We ran transition-state theory on RPBE//r²SCAN+rVV10 on the reaction Cl* + H* → HCl(g) (recombinative desorption) at two neighbouring top atoms (C-Cl and C-H) on otherwise H-covered 4H-SiC(000-1) (0.98 nm² cell) (remark: r2SCAN+rVV10 missed its lab check on barriers; its electronic state is in doubt; the products lie above the transition state; the saddle may be that of another motion) and found that its log10 of the rate constant of crossing the barrier in s⁻¹ (1100 °C) is 4.7, its log10 of the rate constant of crossing the barrier in s⁻¹ (1350 °C) is 6.4 and its log10 of the rate constant of crossing the barrier in s⁻¹ (1600 °C) is 7.7. When an O atom (neighbours Zn at 2.05 Å (which has 5 O), In at 2.12 Å (5 O), In at 2.18 Å (5 O), In at 2.27 Å (5 O); 2.72 Å from the defect) at an O vacancy holding one H (charge +1; as H on metal; the missing O was bonded to 3 In and 1 Zn; nearest metals In at 2.1 Å, In at 2.3 Å, In at 2.4 Å, Zn at 2.4 Å and Zn at 3.0 Å) in amorphous form of InGaZnO4 is calculated with HSE06 ΔSCF on r²SCAN geometries (remark: not checked against measurements; a learned potential made the glass; without the cell's charged background, about 0.2 eV higher per unit of positive charge), the core-level O 1s binding-energy shift (relative to its element's mean in the defect-free film) is -0.02 eV. We ran r²SCAN+rVV10 on CF2 adsorbed on α-quartz SiO2(0001) with 9.7 geminal silanols per nm² (coverage 0.70 per nm², intact) (remark: at best metastable, as a reacted form is lower in r2SCAN+rVV10) and found that its net Bader charge on the adsorbate is 0.03 e and its vacuum level shift on adsorption is -0.24 eV. We ran LAK on r²SCAN geometries on SiC (polytype 3C, space group F-43m, dopant Ga, C-site dopant occupancy 3.7%, concentration 1.8×10²¹ cm⁻³) (periodic neutral impurities, r2SCAN lattice of the undoped host, spin-orbit coupling neglected) (remark: not checked against measurements; the valence band edge is ill-defined) and found that its shift on doping of the lowest level into which the valence band edge splits (majority spin) is -0.255 eV, its spectral weight of the lowest level into which the valence band edge splits (majority spin) is 74 %, its shift on doping of the second-lowest level into which the valence band edge splits (majority spin) is 1.462 eV and its spectral weight of the second-lowest level into which the valence band edge splits (majority spin) is 21 %. We ran LDA on r²SCAN+rVV10 geometries on a free-standing (-111) slab of monoclinic (P21/c) HfO2 with 5 cation layers (3 NH3 adsorbed on each surface per 44 Å² cell) (remark: not checked against measurements) and found that its surface energy (mean of both faces, relative to the crystal and free NH3 at 0 K) is -0.02 J/m2, its energy relative to the bulk monoclinic (P21/c) phase and free NH3 at 0 K is -5.2 meV per cation and its energy change from the bare film (per NH3 taken up, negative if favorable) is -1.283 eV. We ran rev-vdW-DF2 on rhodium (111) substrate carrying an adsorbed layer of atomic bromine (1.01 nm² surface supercell) and found that its mean formation energy per adsorbate (1.0 per nm², against Br2(g)) is -2.17 eV, its mean formation energy per adsorbate (3.0 per nm², against Br2(g)) is -2.15 eV, its mean formation energy per adsorbate (4.0 per nm², against Br2(g)) is -2.14 eV, its mean formation energy per adsorbate (5.0 per nm², against Br2(g)) is -2.07 eV, its mean formation energy per adsorbate (6.0 per nm², against Br2(g)) is -1.99 eV and its mean formation energy per adsorbate (7.0 per nm², against Br2(g)) is -1.91 eV. We ran harmonic transition-state theory on optB88-vdW//rev-vdW-DF2 on the Mo(CO)6 + O → Mo(CO)5 + CO2 reaction with all species adsorbed on Mo(321) (remark: the same calculation in rev-vdW-DF2 missed its lab check on barriers; a lower path, on which other bonds change too, may exist) and found that its log10 of the forward rate constant in s⁻¹ (200 °C, per site at unit coverages) is -10.9, its log10 of the forward rate constant in s⁻¹ (300 °C, per site at unit coverages) is -6.8, its log10 of the forward rate constant in s⁻¹ (400 °C, per site at unit coverages) is -3.9 and its log10 of the backward rate constant in s⁻¹ (300 °C, per site at unit coverages) is -4.3. When gaseous Sn(NEtMe)3 (name: tris(ethylmethylamido)tin) is calculated with ωB97M-V//ωB97X-D3(BJ) (remark: not checked against measurements; the ion is at best metastable), the adiabatic ionization energy is 6.05 eV. When wurtzite ZnO with 4.17% Sr on the cation sublattice (cell and ions relaxed to zero stress, single Zn46Sr2O48 SQS cell) is calculated with DFT (LDA) (remark: not checked against measurements), the static permittivity perpendicular to c (at fixed strain) is 9.32 and the static permittivity along c (at fixed strain) is 10.15. When the reaction SiHOC(CF3)(CHC(CF3)(O))* → SiOC(CF3)(CHC(CF3)(O))* + H* on Ir(111) is calculated with rev-vdW-DF2 (remark: this method missed its lab check), the activation barrier from the adsorbed reactant is 0.39 eV. When gaseous SOF2 (name: thionyl fluoride) is calculated with PBE0-D3(BJ)//ωB97X-D3(BJ) (remark: this method's mean absolute error is over its lab check's limit), the adiabatic electron affinity is 1.20 eV. When the gas-phase dissociative electron attachment e⁻ + HfCl(OMe) → HfCl⁻ + OCH3 is calculated with PBE0-D3(BJ)//ωB97X-D3(BJ) (remark: not checked against measurements; the spin-orbit correction may lower a closed shell slightly too much), the thermochemical threshold energy at 0 K is 4.64 eV. We ran DFT (LDA) on Ti-doped polar orthorhombic ZrO2 (Pca2₁) with Ti on 3.12% of cation sites (cell and ions relaxed to zero stress, single Zr31TiO64 SQS cell) (remark: not checked against measurements) and found that its lattice constant a is 5.207 Å, its lattice constant b is 5.006 Å and its lattice constant c is 5.023 Å. When the twin lamella three spacings thick on (111) in C (space group Fd-3m) (both faces together, repeated every 49 Å) is calculated with DFT-r2SCAN (remark: not checked against measurements; a shift away from the gap comes only from the repetition), the calculated band gap narrowing is -0.007 eV, the valence band edge relative to the perfect crystal's is 0.033 eV and the conduction band edge relative to the perfect crystal's is 0.040 eV. When an O atom (bonded to 1 In, 2 Ga and 1 Zn; 3.87 Å from the defect) at an O vacancy (charge +2; the missing O was bonded to 1 In, 1 Ga and 1 Zn; nearest metals Zn at 2.1 Å, Ga at 2.7 Å, In at 2.9 Å, Zn at 3.4 Å and Ga at 3.5 Å) in amorphous oxide with a metal composition of In:Ga:Zn = 1:2:1 is calculated with DFT-r2SCAN (remark: not checked against measurements; a learned potential made the glass; includes a lasting rearrangement of the glass; without the cell's charged background, about 0.2 eV higher per unit of positive charge; with the core hole its sign may differ), the initial-state O 1s binding-energy shift (relative to its element's mean in the defect-free film) is -0.14 eV and the initial-state O 1s binding-energy shift (relative to the same atom without the defect) is -0.04 eV. We ran DFT-r2SCAN on a Zn atom (bonded to 4 O; 2.20 Å from the defect) at an O vacancy holding one H (charge +1; as H on metal; the missing O was bonded to 1 In and 4 Zn; nearest metals Zn at 1.8 Å, Zn at 2.2 Å, In at 2.2 Å, Zn at 2.6 Å and Zn at 2.7 Å) in amorphous In-Zn oxide (In:Zn = 1:5) (remark: such values missed their lab check; a learned potential made the glass) and found that its quadrupole coupling C_Q of ⁶⁷Zn is 18.8 MHz and its field-gradient asymmetry η is 0.37. We ran DFT-r2SCAN on a nearest-neighbor V_Si–In_Si pair in silicon (Si) (spin magnetic moments of 0 and 1 μB in charge states +1 and 0, respectively) (remark: it has rearranged away from the named sites) and found that its mass-weighted displacement ΔQ between the charge states (+1/0) is 0.45 amu^½ Å and its largest displacement of an atom between the charge states (+1/0) is 0.02 Å. We ran DD-PBE0 on r²SCAN geometries on an extra Tl atom in organosilicate glass (SiCOH) with two methyl groups to three Si (charge +1, Fermi level at mid-gap, mean over cells' lowest sites) (remark: not checked against measurements; the glass is a bond-switching model) and found that its solution energy (against a free Tl atom) is -2.05 eV. We ran CCSD(T)//ωB97X-D3(BJ) on the silyl-transfer reaction NbF5 + Si2H6 → Nb(SiH3)F4 + SiH3F in the gas phase (remark: not checked against measurements) and found that its reaction enthalpy at 298 K is 26.6 kJ/mol. When polar orthorhombic (Pca21) ZrO2 with Sc on 3.12% of the cation sites and Cl on 1.56% of the anion sites (stress-free, one quasi-random Zr31ScO63Cl cell, single domain, axis 1 the long one and 3 along the polarization as counted from fluorite) is calculated with r²SCAN+rVV10 (remark: not checked against measurements), the elastic constant C11 is 366 GPa, the elastic constant C22 is 374 GPa, the elastic constant C33 is 359 GPa, the elastic constant C23 is 120 GPa, the elastic constant C13 is 102 GPa and the elastic constant C12 is 142 GPa. We ran r²SCAN+rVV10 on polar orthorhombic (Pca21) ZrO2 with Ce on 12.5% of the cation sites (stress-free, one quasi-random Zr28Ce4O64 cell, uniform polarization reversal with oxygen crossing the cation planes, through Pbcm) (remark: not checked against measurements) and found that its switching barrier is 129.2 meV per formula unit, its energy of the reversed state relative to the start, with the dopants left in place is -0.2 meV per formula unit and its spontaneous polarization (half the charge switched along c) is 70.7 μC/cm². We ran transition-state theory on r²SCAN+rVV10 on the reaction C5H7O2* + H* → Hacac at a full inhibitor layer of acetylacetone (enol) (bound by Hacac + OH* → C5H7O2* + H2O; 3.6 per nm²) on amorphous Al2O3 with 7.2 OH/nm² (1.11 nm² surface unit cell) (remark: this method missed its lab check on layers' densities and losses; one patch of a glass that a learned potential made; the slab has a lower form) and found that its Arrhenius activation energy of the forward reaction (250 °C) is 1.03 eV, its log10 of the prefactor of the forward reaction in s⁻¹ (250 °C) is 13.3, its log10 of the rate constant of the forward reaction in s⁻¹ (250 °C) is 3.4 and its log10 of the reverse rate constant in s⁻¹ (250 °C) is 7.6. When the gas-phase dissociative electron attachment e⁻ + Zr(NMe2)3 → Zr(NMe2)2 + NMe2⁻ is calculated with ωB97M-V//ωB97X-D3(BJ) (remark: not checked against measurements; a ground state's spin is unsure; spin-contaminated), the thermochemical threshold energy at 0 K is 3.38 eV. When the gas-phase dissociative electron attachment e⁻ + CF3CH2CHF2 → CHF2CH2⁻ (as loosely held pieces) + CF3 (parent molecule: 1,1,1,3,3-pentafluoropropane) is calculated with r²SCAN-D4//ωB97X-D3(BJ) (remark: not checked against measurements), the thermochemical threshold energy at 0 K is 2.22 eV.